First-principles data

Formula, Symmetry, System, Functional, Remark, Result
monoclinic (P21/c) HfO2 with Ti on 6.25% of the cation sites, -, "stress-free, one quasi-random Hf30Ti2O64 cell", GGA-PBEsol, not checked against measurements, minimum pseudocubic lattice parameter 5.080 Å; second-longest pseudocubic lattice parameter 5.158 Å; pseudocubic long-axis length 5.261 Å
an isolated pair of neutral Kr and Sn atoms, -, "lowest electronic state found, head-on collision, by centre-of-mass energy", scalar-relativistic CCSD(T), not checked against measurements, r_min(E = 1 eV) 2.458 Å; r_min(E = 3 eV) 2.169 Å; r_min(E = 10 eV) 1.835 Å; r_min(E = 30 eV) 1.529 Å; r_min(E = 100 eV) 1.197 Å; r_min(E = 300 eV) 0.930 Å
"(010) surface of fluorinated β-Ga2O3, 11.6 F atoms/nm²", -, "reaction Ga* + 3 F* + 2 H(Me2amd)(g) → Ga vacancy + GaF(Me2amd)2(g) + 2 HF(g) (Me2amd = N,N'-dimethylacetamidinate) at a top Ga atom (originally bonded to 3 F and 2 O), cell area 1.37 nm²", HSE06-D3(BJ)//r2SCAN+rVV10, "r2SCAN+rVV10 missed its lab check on which materials etch; the surface is metastable, as it has a lower form", overall reaction energy per removed atom 3.81 eV
In-substituted polar orthorhombic HfO2 with In on 6.25% of cation sites and 1.56% of the O sites vacant to compensate it, -, "film orientation (001), 0% biaxial strain, Hf30In2O63 simulation cell, one quasi-random structure", r2SCAN+rVV10, -, density 10.274 g/cm³; effective polar phonon wavenumber 309 cm-1
Cl-terminated Si(100)-(2×1) (one Cl per dimer atom), -, "one impact of a neutral 15 eV Ar atom, incident along the normal, aimed at a point 0.1 Å from the highest Si atom, on a line that passes 0.75 Å from Cl 1.9 Å above the top and 0.10 Å from Si at the top, slab at 0 K", r2SCAN molecular dynamics, "not checked against measurements; one trajectory, not a mean", "Ar kinetic energy after reflection 0.13 eV; ratio of outgoing to incoming kinetic energy for scattered argon 0.9 %; θ_f (scattered Ar, from normal) 11 °; angle between the incoming and outgoing velocity vectors of the reflected argon 169 °"
hydroxylated monoclinic HfO2 (-111) facet with 2.3 terminal OH and 2.3 μ-OH groups per nm², -, "C atom (in C13H17Hf; bonded to 3 H and C; one of 2 alike) of the adsorbed product of the step O-H* + Hf(MeCp)2Me(OMe) → O-Hf(MeCp)2Me* + MeOH, adsorption density 0.76 nm⁻²", r2SCAN+rVV10, the product may have lower forms, d_min(C–H) 1.09 Å; longest C–H bond length 1.10 Å; C–C bond length 1.49 Å; height h above the top non-H atom of the adsorbate-free slab 1.2 Å
ScAl, Pm-3m, Al on Sc's site, r2SCAN + defect scattering theory, not checked against measurements; may not be converged with the cell's size, Δρ_0/c in the dilute limit 8.81 μΩ cm per at.%
dissociative electron attachment to gas-phase CuF(NH2) yielding Cu(NH2)⁻ + F, -, -, ωB97M-V//ωB97X-D3(BJ), not checked against measurements; the double hybrid and the other functionals disagree, thermochemical threshold E_th(0 K) 3.60 eV
MoOI(ads) on O-precovered Mo(110) with an O areal density of 6.2 × 10^14 cm⁻², -, A = 1.12 nm², rev-vdW-DF2, "this method missed its lab check on clean surfaces; the layer rearranges into a higher form than its reference, and a lower one may exist", E_ads (negative if bound) -5.55 eV; adsorption energy difference from the bare surface (positive if weaker) 1.02 eV
CaRh3B2, P6/mmm, r2SCAN structure, HSE, -, "specific Sharvin conductance, (0001) plane 0.370 ×10¹⁵ S/m²; specific Sharvin conductance, (10-10) plane 0.256 ×10¹⁵ S/m²; specific Sharvin conductance, (11-20) plane 0.266 ×10¹⁵ S/m²; specific Sharvin conductance, (10-11) plane 0.346 ×10¹⁵ S/m²"
amorphous Al2O3 film on SnO(001), -, mean line of the regular O atoms inside the amorphous Al2O3 in a stack, PBEsol ΔSCF on HSE06+D3(BJ) geometries, one small model of the interface; includes this model's interface dipole, core-level shift (CLS) of O 1s from its mean binding energy at interior sites of the SnO 1.36 eV
amorphous In-Ga oxide (In:Ga = 1:2), -, "O atom (neighbours Ga at 1.94 Å (which has 5 O), Ga at 2.10 Å (6 O), In at 2.25 Å (5 O), In at 2.28 Å (3 O); 2.38 Å from the defect) at an O vacancy holding one H (charge 0; as H on metal; the missing O was bonded to 2 In and 1 Ga; nearest metals Ga at 1.8 Å, In at 2.2 Å, In at 2.3 Å, Ga at 3.0 Å and Ga at 3.4 Å)", HSE06 on r2SCAN geometries, a learned potential made the glass; this form is never the stable one in HSE06, s-orbital spin population in the atom's PAW sphere 0.003 electrons; p-orbital spin population in the atom's PAW sphere 0.043 electrons
the gas-phase dissociation Si(O)H2 → Si(O)H + H, -, -, CCSD(T)//ωB97X-D3(BJ), not checked against measurements, bond dissociation energy (BDE) at 0 K 3.52 eV
gas-phase formation of H⁻ and CF3CF2CHOH from the loosely held adduct C2F5CH2OH⁻, -, "parent molecule: 2,2,3,3,3-pentafluoro-1-propanol", ωB97M-V//ωB97X-D3(BJ), not checked against measurements, E_diss at 0 K 3.44 eV
(111) surface of platinum carrying 0.9 Cl per nm² on the terrace, -, "etch step *PtCl3 + *Cl → PtCl4(g) (the Pt is an adatom, and takes Cl from the terrace), cell area 1.07 nm²", r2SCAN+rVV10, not checked against measurements; its electronic state is in doubt, "surface reaction energy before product desorption 0.07 eV; ΔE_reaction (product adsorbed, most stable form found) 0.01 eV"
quartz (silica), "P3_221, No. 154", "O vacancy neighboring F replacing O, charge 0, C1 symmetry, local vibrational mode: the only one, mainly a stretch of Si-F, in a phonon gap", RPBE at r2SCAN's lattice, "its lab check passed, but had no case like this; may lie within the host's longitudinal optical band", harmonic wavenumber 882 cm-1